{"compound": "near-interface Ga dangling bond (three N neighbours) with an extra F, SiO2 on polar-face Al0.25Ga0.75N", "system": "in Al0.25Ga0.75N, 0.5 Å from the metal-polar Al0.25Ga0.75N(0001)/SiO2 interface (no. 1)", "method": "DFT-HSE06", "remark": "one site in one model; the site was built around H, so may be tight; a lower structure may be missing; the passivant doesn't stay bonded at the defect; the defect moves or rebonds away from this site; not checked against measurements", "F binding energy, EF at the valence band top of Al0.25Ga0.75N, reference interstitial F 4.8 Å into Al0.25Ga0.75N, positive when bound [eV]": 4.15}
{"compound": "reaction AlH(N(CH3)2)2* → Al(N(CH3)2)2* + H* on Al-terminated Ni2Al3(10-11)", "method": "rev-vdW-DF2", "remark": "this method missed its lab check", "activation energy from the adsorbed reactant [eV]": 1.05, "transition-state level on the energy profile, with the gas-phase reactant as zero [eV]": -2.17}
{"compound": "bare Ge(100) in the p(2×2) buckled-dimer reconstruction", "system": "N atom (in C4H13N2Si; bonded to 2 C and Si) of the adsorbed product of the step SiH(NMe2)3 → SiH(NMe2)2* + NMe2*, areal coverage of 0.78 per square nanometer", "method": "r2SCAN on r2SCAN+rVV10 geometries", "remark": "the product may have lower forms", "Q_Bader of N (ground state) [e]": -1.58, "atoms-in-molecules (AIM) charge on N with the core vacancy present and its charge counted [e]": -1.34, "adsorbate's uptake of Bader electrons in response to core ionisation (overstates the charge transfer)": 0.40}
{"compound": "the reaction CHC* → C2* + H* on Ru/Si-terminated CsCl-type RuSi(110) precovered with 14.4 Si per nm²", "system": "0.97 nm² cell", "method": "rev-vdW-DF2", "remark": "this method missed its lab check on clean surfaces' barriers; an adsorbed state may be short-lived; the barrier may be too high, as the path starts above the reactants' lowest state; the surface itself rearranges", "activation energy from the adsorbed reactant [eV]": 2.01}
{"compound": "decomposition of adsorbed Mo(acac)3 to adsorbed Mo(acac)2 and adsorbed acetylacetonate on the molybdenum (110) surface precovered with 9.1 hydrogen atoms per square nanometer", "system": "1.75 nm² cell, acac: acetylacetonate", "method": "RPBE//rev-vdW-DF2", "activation energy from the adsorbed reactant [eV]": 0.24, "transition-state level on the energy profile, with the gas-phase reactant as zero [eV]": -0.37}
{"compound": "gaseous Se(CF3)", "system": "name: (trifluoromethyl)selenium", "method": "binary-encounter-Bethe (BEB) theory on G0W0 levels//ωB97X-D3(BJ)", "remark": "not checked against measurements", "total electron-impact ionization cross section at 100 eV [Å²]": 8.63, "total electron-impact ionization cross section at 200 eV [Å²]": 7.41, "total electron-impact ionization cross section at 500 eV [Å²]": 4.68, "total electron-impact ionization cross section at 1000 eV [Å²]": 2.93}
{"compound": "a-HfO2/a-InGaZn4O7 stack", "system": "Ga atom (bonded to 6 O at 1.89 to 2.29 Å; 3.3 Å from the defect's centre; 0.2 Å into the amorphous InGaZn4O7 from the interface) at an O vacancy with added NH (charge +6; 1.6 Å into the amorphous InGaZn4O7 from the interface) in a stack", "method": "HSE06 ΔSCF", "remark": "atoms' shifts narrowly missed their lab check; one small model of the interface; includes a wider rearrangement of the stack; an unsure alignment; atoms move off their sites; the passivant doesn't stay bonded at the defect", "EB − ⟨EB⟩ for Ga 2p (average taken inside the amorphous InGaZn4O7 without the defect) [eV]": 0.30}
{"compound": "θ-TaN(0001) terminated by a full layer of NH at the sites of the next N layer", "system": "reaction N-Ta(NtBu)(NEt2)2* + H → N-Ta(NtBu)(NEt2)* + HNEt2 (ligand's removal by a hydrogen atom; following N-H* + Ta(NtBu)(NEt2)3 → N-Ta(NtBu)(NEt2)2* + HNEt2; the grafted Ta is bonded to one N of the surface), 0.89 nm² simulation cell", "method": "r2SCAN+rVV10", "q_Bader of the reacting Ta atom at the TS [e]": 2.43, "q_Bader of the reacting N atom at the TS [e]": -1.07, "q_Bader of the reacting H atom at the TS [e]": -0.07}
{"compound": "α-quartz SiO2", "system": "(Mg_Si–N_O) defect complex, most favourable atomic arrangement for each defect charge", "method": "DFT-HSE06", "remark": "not checked against measurements", "defect relaxation volume in charge state +2 at EF = E_VBM [Å³]": 9.0, "ΔV_rel (q = +2, EF = EC) [Å³]": 42.7}
{"compound": "first transition state in the aqueous cleavage of the Si-O bond of Si(OH)2-O in the ring Si(OH)2O(SiH2O) (a cluster model of strained SiO2) by HF with H3PO4", "system": "3 further explicit waters, etchant at 1 mol/L, its parts already together, associative path; at this point: Si-F forms and H transfer", "method": "B3LYP-D4/C-PCM", "length of the Si–O bond to the leaving group [Å]": 1.710, "magnitude of the imaginary wavenumber [cm-1]": 184, "forming Si–F bond distance [Å]": 2.237, "attack angle relative to the bond to the leaving group [degrees]": 82}
{"compound": "CdI2-type HfS2", "system": "Pt_Hf defect", "method": "DD-RSH-CAM", "highest stable charge state [e]": 0.00}
{"compound": "reaction of MoBr4 with H2O2 to form Mo(OOH)Br3 and HBr in the gas phase", "method": "transition-state theory with Eckart tunneling on PW6B95-D3(BJ)//ωB97X-D3(BJ)", "remark": "the same calculation in ωB97M-V missed its lab check on rates", "log10 of the high-pressure-limit rate constant (cm³ molecule⁻¹ s⁻¹) at 100 °C": -17.0, "log10 of the high-pressure-limit rate constant (cm³ molecule⁻¹ s⁻¹) at 200 °C": -16.3, "log10 of the high-pressure-limit rate constant (cm³ molecule⁻¹ s⁻¹) at 300 °C": -15.8, "log10 of the high-pressure-limit rate constant (cm³ molecule⁻¹ s⁻¹) at 400 °C": -15.5}
{"compound": "RhAl(001)/PbZr0.5Ti0.5O3(001)/RhAl(001) capacitor (P4mm film, Rh-terminated electrodes) under short-circuit boundary conditions", "system": "17 cation planes thick, ending in (Zr,Ti)O2, ordered alloy, CsCl-type RhAl strained to fit the film, abrupt single-domain model, planes counted from the interface that the polarization points away from", "method": "r2SCAN+rVV10", "remark": "not checked against measurements; the electrode is strained by up to 5.2%", "polar cation–anion offset (out of plane, cation plane no. 7) [Å]": 0.31, "polar cation–anion offset (out of plane, cation plane no. 8) [Å]": 0.41, "polar cation–anion offset (out of plane, cation plane no. 9) [Å]": 0.31, "polar cation–anion offset (out of plane, cation plane no. 10) [Å]": 0.41, "polar cation–anion offset (out of plane, cation plane no. 11) [Å]": 0.31, "polar cation–anion offset (out of plane, cation plane no. 12) [Å]": 0.41}
{"compound": "EtOH adsorbed on chlorinated α-Al2O3(0001), with 5.1 terminal Cl and 5.1 bridging OH per nm²", "system": "0.73 intact molecules per nm²", "method": "HSE06-D3//r2SCAN+rVV10", "remark": "not checked against measurements", "E_ads (negative for stable adsorption) [eV]": -1.05}
{"compound": "the aqueous oxidation of the Si-H bond of Si(SiH3)F2-H (a cluster model of silicon) by H2SO5", "system": "3 further explicit waters, etchant at 1 mol/L, its parts already together, multistep oxidation", "method": "PBE0-D3(BJ)/SMD//B3LYP-D4", "remark": "this method missed its lab check", "Gibbs free energy of association of the separated reactants into the reactant complex at 25 °C [kJ mol⁻¹]": 23.6, "free energy ΔG of the reaction intermediate referenced to infinitely separated reactants (adduct, 25 °C) [kJ mol⁻¹]": 56.0, "Gibbs free energy of TS2 (H–O formation, Si–H and O–O cleavage, H transfer) relative to the separated reactants at 25 °C [kJ mol⁻¹]": 80.9, "relative Gibbs energy of the post-reaction complex (25 °C, separated reactants as zero) [kJ mol⁻¹]": -442.6}
{"compound": "single Ge adatom on bare CoSi2(111), ending in a Si-Co-Si trilayer", "method": "r2SCAN+rVV10", "remark": "not checked against measurements", "energy change on adsorbing an isolated atom on the surface (negative if bound) [eV]": -4.778}
{"compound": "clean (001) surface of monoclinic ZrO2", "system": "ordered monolayer of the amine C12H27N (R-NH2 → RNH2*, R = dodecyl), 3.73 molecules per square nanometre, with 1 in the computational cell", "method": "optB88-vdW on rev-vdW-DF2 geometries", "remark": "not checked against measurements; the surface may rebuild to a lower form", "energy change per molecule on reaction of the gas with the uncoated surface (negative if energy is released) [eV]": -2.84}
{"compound": "antiferrodistortive SrTiO3", "system": "Cr_Ti defect, charge +1, spin 1/2, about C1 symmetry, nucleus: O with 1 Ti at 1.83 Å, 1 Cr at 2.11 Å and 4 Sr at 2.70 to 2.77 Å, 2.11 Å from the atom with the most spin", "method": "PBEsol on HSE06 geometries", "remark": "some of the distortion may be the host's own", "a_iso(¹⁷O) [MHz]": -0.43, "¹⁷O anisotropic hfi parameter (A∥ − a)/2 [MHz]": -1.54, "oxygen-17 quadrupole coupling constant (QCC) [MHz]": -1.34, "site spin magnetisation (Voronoi-cell integration) [electrons]": 0.010}
{"compound": "adsorbate-free NiAl(110)", "system": "ordered monolayer of the thiol C11H24OS (R-SH → RS* + ½ H2, R = 11-hydroxyundecyl)", "method": "rev-vdW-DF2", "remark": "this kind of calculation missed its lab check", "molecular surface concentration (3.46 or 4.33, whichever has the lower energy per molecule) [molecules/nm²]": 4.33}
{"compound": "In-Ga-Zn oxide (amorphous, 3:1:1 metal atomic ratio)", "system": "In atom (with a share of the trapped electrons; neighbours O at 2.13, 2.13, 2.28 and 2.31 Å; nearest metal In at 2.91 Å; 1.91 Å from the defect) at an O vacancy with one H 3.4 Å away (charge -1; as H on metal; the missing O was bonded to 2 In, 1 Ga and 1 Zn; the metals nearest to the vacant site are In at 1.9 Å, In at 1.9 Å, In at 2.5 Å, Zn at 2.5 Å and Ga at 3.3 Å)", "method": "HSE06 ΔSCF on r2SCAN geometries", "remark": "not checked against measurements; a learned potential made the glass; metals trap two of the electrons, and in HSE06 such forms are almost never as stable as charge +1; without the cell's charged background, about 0.2 eV higher per unit of positive charge", "In 3d core-level shift (CLS) from the mean In binding energy in the pristine film [eV]": -0.26}
{"compound": "amorphous Ga-Zn oxide (Ga:Zn = 1:2)", "system": "O atom (bonded to 1 Ga and 3 Zn; 3.94 Å from the defect) at an O vacancy holding one H (charge +1; as H on metal; the missing O was bonded to 1 Ga and 3 Zn; nearest metals Ga at 1.8 Å, Zn at 2.3 Å, Zn at 2.4 Å, Zn at 2.5 Å and Zn at 3.6 Å)", "method": "LAK on r2SCAN geometries", "remark": "such values missed their lab check; a learned potential made the glass", "oxygen-17 quadrupolar coupling C_Q [MHz]": -2.53}
{"compound": "In-Ga-Zn oxide (amorphous, 5:1:6 metal atomic ratio)", "system": "O atom (bonded to 1 In and 2 Zn; 3.53 Å from the defect) at interstitial H (charge -1; as a hydroxyl; nearest metals Zn at 2.5 Å, Zn at 2.6 Å, Ga at 2.6 Å, Zn at 2.7 Å and Zn at 3.0 Å)", "method": "DFT-r2SCAN", "remark": "not checked against measurements; a learned potential made the glass; it may ionize in a larger cell; metals trap two of the electrons, and in HSE06 such forms are almost never as stable as charge +1; includes a lasting rearrangement of the glass; without the cell's charged background, about 0.2 eV higher per unit of positive charge; with the core hole its sign may differ", "O 1s binding energy shift in the initial-state approximation, relative to the O mean in the pristine film [eV]": -0.45, "defect-induced initial-state shift in the O 1s binding energy of the same atom [eV]": 0.09}
{"compound": "one N atom on free-standing graphene with a six-atom hole (one ring)", "method": "r2SCAN+rVV10", "remark": "not checked against measurements; roughly relaxed, and needn't be a minimum or a saddle", "total energy referenced to the isolated atom, held at the widest channel's constriction [eV]": -0.63}
{"compound": "the gas-phase protolysis TaI5 + CH3SH → Ta(CH3S)I4 + HI", "method": "transition-state theory with Eckart tunneling on PW6B95-D3(BJ)//ωB97X-D3(BJ)", "remark": "the same calculation in ωB97M-V missed its lab check on rates", "log10 of the high-pressure-limit rate constant (cm³ molecule⁻¹ s⁻¹) at 100 °C": -16.3, "log10 of the high-pressure-limit rate constant (cm³ molecule⁻¹ s⁻¹) at 200 °C": -15.9, "log10 of the high-pressure-limit rate constant (cm³ molecule⁻¹ s⁻¹) at 300 °C": -15.7, "log10 of the high-pressure-limit rate constant (cm³ molecule⁻¹ s⁻¹) at 400 °C": -15.4}
{"compound": "reaction WOCl4(g) + 2 Zn(C2H5)2(g) → W(s) + 2 ZnCl2(g) + 3/2 C2H4(g) + 2 C2H6(g) + CO(g) + H2(g)", "method": "RPBE//rev-vdW-DF2", "remark": "this method missed its lab check, putting depositions too far uphill", "ZPE-uncorrected reaction energy (electronic energies only) [eV]": -0.43, "reaction Gibbs energy at 200 °C with all gaseous species at partial pressures of 1 bar [eV]": -3.51, "reaction Gibbs energy at 300 °C with all gaseous species at partial pressures of 1 bar [eV]": -4.08, "reaction Gibbs energy at 400 °C with all gaseous species at partial pressures of 1 bar [eV]": -4.65}
{"compound": "oxidation in aqueous solution of the Si-Si bond in SiHF-Si on an edge of a ten-silicon-atom cage capped with H, mimicking a (100) face, by CH3C(O)OOH together with HF", "system": "3 extra explicit H2O, preassociated etchant at 1 mol/L, multistep oxidation", "method": "ωB97M-V/SMD//B3LYP-D4", "remark": "this method missed its lab check; in ωB97M-V/SMD it lies below a neighboring minimum, so is no barrier from that side", "ΔG‡(TS1) vs. separated reactants (Si–O formation + H transfer, 25 °C) [kJ mol⁻¹]": 41.9}
{"compound": "4H-SiC slab with a bare (11-20) face", "system": "C atom (in CH3; bonded to 3 H, and to C of the surface) of reacted InMe3 (split into CH3In (on C and Si), CH3 (on Si) and CH3 (on C)), areal coverage of 0.93 per square nanometer", "method": "HSE06 ΔSCF on r2SCAN+rVV10 geometries", "remark": "not checked against measurements; other products may be lower", "chemical shift ΔEb of the C 1s core level relative to C with 3 H and one In as bonded neighbours in an isolated In(CH3)3 molecule [eV]": 0.57}
{"compound": "hydroxylated (-111) surface of monoclinic HfO2 with 2.3 terminal and 2.3 bridging OH groups per nm²", "system": "C atom (in C7H9Ru; bonded to H, 2 C and Ru; one of 4 alike) of the adsorbed product of the step O-H* + Ru(EtCp)(dmpd) → O-Ru(EtCp)* + Hdmpd (dmpd = 2,4-dimethylpentadienyl), areal coverage of 0.76 per square nanometer", "method": "PBEsol ΔSCF on r2SCAN+rVV10 geometries", "remark": "not checked against measurements; the product may have lower forms", "core-level C 1s binding-energy shift (relative to C bonded to H, 2 C and Ru in gaseous Ru(EtCp)(dmpd), C-C 1.43 Å, C-Ru 2.22 Å) [eV]": 0.02}
{"compound": "β-Ga2O3", "space_group": "C2/m", "system": "F on O's site next to Zn on Ga's site, charge +1, spin 1/2, on the Ga site with 4 O at a mean 1.84 Å and the O site with 3 Ga at a mean 1.91 Å, about C1 symmetry, nucleus: O with 2 Ga at 1.90 to 2.03 Å and 1 Zn at 1.96 Å, with the most spin", "method": "PBEsol on HSE06 geometries", "a_iso(¹⁷O) [MHz]": -36.9, "¹⁷O anisotropic hfi parameter (A∥ − a)/2 [MHz]": -75.7, "oxygen-17 quadrupole coupling constant (QCC) [MHz]": -4.25, "site spin magnetisation (Voronoi-cell integration) [electrons]": 0.489}
{"compound": "bilayer of MoSiGeN4 (N-Si-N-Mo-N-Ge-N from the bottom) on WSi2N4 in AbBcBbA BaAcAaB stacking", "system": "stacking listed bottom to top, anions in uppercase, layers strained to a common in-plane lattice constant", "method": "optB86b-vdW", "remark": "not checked against measurements", "interlayer gap Δz between the interfacial atomic planes [Å]": 2.869, "change in electrostatic potential from the bottom vacuum to the top vacuum [mV]": -566.4, "interlayer shear mode frequency in the rigid-layer approximation [cm-1]": 22.4, "interlayer breathing mode of rigid layers [cm-1]": 30.5}
{"compound": "orthorhombic PbZrO3", "space_group": "Pbam, orthorhombic", "system": "Al_Pb defect, 4h lattice site, 8-fold coordinated by oxygen, mean distance 2.73 Å, best-case growth for forming this defect, aluminum chemical potential at -4.53 eV and lead at 0 eV with respect to their elemental values", "method": "r2SCAN with HSE06 band edges", "remark": "not checked against measurements", "energy of formation for net charge -1 with the electron chemical potential at the VBM [eV]": 6.71}
{"compound": "amorphous In-Ga-Zn oxide (In:Ga:Zn = 3:2:1)", "system": "O atom (bonded to 2 In and 1 Ga; to 2 In and 2 Ga without the defect; 3.05 Å from the defect) at an O vacancy (charge 0; the missing O was bonded to 1 In, 2 Ga and 1 Zn; nearest metals Ga at 1.8 Å, In at 1.8 Å, Zn at 2.5 Å, Ga at 2.5 Å and Ga at 3.5 Å)", "method": "HSE06 on r2SCAN geometries", "remark": "such values missed their lab check; a learned potential made the glass", "oxygen-17 quadrupolar coupling C_Q [MHz]": 1.68}